Calculated properties

formula	symmetry	method	remark	ΔHf [eV per atom]	experiment
ordered Nb₀.₂₅Ta₀.₇₅	#131	PET-MAD-S 1.6 (machine-learned potential)	-	0.00	-
Mg2Ga2Se3Te2	P-3m1	PET-OMAD-S+D3(BJ) (machine-learned potential)	-	-0.74	-
CaAl4O7	C2/c	SevenNet-0 (machine-learned potential)	-	-3.09	formation enthalpy -3999.1 kJ/mol (298 K)
CsCaAs	P4/nmm	SevenNet-l3i5 (machine-learned potential)	-	-0.87	-
GaLaSi	#109	PBEsol	-	-0.77	-
Ga₃SrSi	#107	MS-PBEl	-	-0.31	-
Bi₃Ga₃Cd₃SeS₂	#8	LDA	doubtful: it includes the strain energy of another functional's geometry	-0.27	-
PdCu₂Co₉	#71	r2SCAN	-	0.07	-
Cd₄Ca₄Si₃Ge	#107	r2SCAN	-	-0.41	-
InSb₂	#164	HSE06	-	0.05	-
BiPbCaBa	#47	PET-OMAD-S (machine-learned potential)	-	-0.65	-
MgGeSe₂	#166	PBEsol	-	-0.71	-
V3Nb3Ir2	R32	r2SCAN+rVV10	doubtful: it includes the strain energy of another functional's geometry	-0.49	-
Zr2RuCo3	R-3m	SCAN+rVV10	doubtful: the cells may be in different spin or electronic states, so their differences needn't come from the stated change	-0.29	-
Zn2SnSeS3	Cm	PBEsol+D3	-	-0.60	-
Ir₂TaTi₃	#65	r2SCAN	-	-0.71	-
SnHgAg₂S₂Te₂	#42	PBEsol	-	-0.15	-
AuSiAs	R3m	r2SCAN+SOC	-	-0.09	-
AlCuAg	#40	HSE06	-	-0.12	-
CuTiSiP	#129	rMS-RPBEl	doubtful: it includes the strain energy of another functional's geometry	-0.56	-
Cu4SnPbSe6	Cm	vdW-DF2	-	-0.29	-
Cu₂Fe₂Co	#10	AM05	doubtful: it includes the strain energy of another functional's geometry	0.14	-
YGaK₂O₄	#10	MACE-MPA-0 (machine-learned potential)	-	-2.26	-
Pb₃CdSe₃Te	#160	LDA	-	-0.36	-
Pb₂Cd₂SeS₃	#5	HSE06	-	-0.58	-
BiIr₂Zr₂Sb	#115	PET-OMAD-S (machine-learned potential)	-	-0.79	-
Zn₃LiBa₄Ge₄	#121	LDA	doubtful: it includes the strain energy of another functional's geometry	-0.52	-
CdS	P3221	SCAN+rVV10	-	-0.71	CdS (greenockite, P63mc): formation enthalpy -161.9 kJ/mol (298.15 K)
AuRbC₂	#131	MS2	-	0.33	-
VHfSe₂Te₂	#10	LDA	doubtful	-0.76	-
LuB₂C₂	#127	r2SCAN	-	-0.53	-
BiInK₂I₄Br₂	#1	revTPSS	doubtful: it includes the strain energy of another functional's geometry	-1.06	-